Computed values

A15 tungsten, (110) biaxial strain, ε = -1.2% by MS2 -> density of electronic states g(E) within roughly 0.2 eV on either side of the Fermi level 0.304 states/eV per atom
Ga3AlAsSb2P (Pm) by PET-MAD-S 1.6 (machine-learned potential) -> K0 60 GPa
Ta3Ir2In3 (P-62m) by PBEsol -> K0 188 GPa
Cs2InBiCl6 (Fm-3m) by WC -> calculated Eg (direct) 0.779 eV
Nb2PdNiZn2In2 (P-4m2) by PBEsol (remark: without LO-TO splitting) -> highest Γ-point phonon frequency 229 cm^-1
VPb2I6 (C2/m) by LDA+U -> calculated Eg 1.8 eV
chalcopyrite CdGeP2 (I-42d), +1% biaxial strain in the (001) plane by PET-OMat-S (machine-learned potential) -> frequency of the lowest Γ-point optical mode (negative values denote imaginary frequencies) 63.05 cm^-1
Rb4AuHCl2 (P2/m), lattice fixed to that of Cs4AuHCl2 by PBEsol -> frequency of the lowest Γ-point optical mode (negative values denote imaginary frequencies) 10.39 cm^-1